compound & symmetry & method & remark & highest phonon wavenumber at q = 0 (without LO–TO splitting) [cm⁻¹] \\
\hline
In$_{2}$PbFeCl$_{6}$ & #148 & MACE-MPA-0 (machine-learned potential) & without LO-TO splitting & 242 \\
CoCu$_{5}$ & #10 & SevenNet-l3i5 (machine-learned potential) & without LO-TO splitting & 290 \\
RuCuP & #216 & PET-OMat-S (machine-learned potential) & without LO-TO splitting & 343 \\
BeHg3Se2Te2 & Pmm2 & SG4 & without LO-TO splitting & 427 \\
MoFe$_{2}$Ni$_{5}$ & #139 & PET-OMat-S (machine-learned potential) & without LO-TO splitting & 285 \\
Ta5NbC3 & P31m & PET-OMAD-S (machine-learned potential) & without LO-TO splitting & 689 \\
CHP5O3 & Cc & rVV10 & without LO-TO splitting & 2684 \\
InAl$_{4}$Sb$_{2}$As$_{3}$ & #119 & SevenNet-0 (machine-learned potential) & without LO-TO splitting & 317 \\